DFT results

Crystal; Symmetry; System; Theory; Nearest-neighbour distance dNN of Mn (neighbour: As), charge 0 [Å]; Distance of the Mn atom from the lattice site, charge 0 [Å]; Nearest-neighbour distance dNN of Mn (neighbour: As), charge -1 [Å]; Distance of the Mn atom from the lattice site, charge -1 [Å]
ordered AlSb₀.₁₂₅As₀.₈₇₅; F4̄3m, cubic; manganese-for-aluminum substitution, ordered-alloy host, Wyckoff position 16e, coordinated by 3 As and 1 Sb (mean bond length 2.49 Å); DD-RSH-CAM; 2.53; 0.16; 2.55; 0.13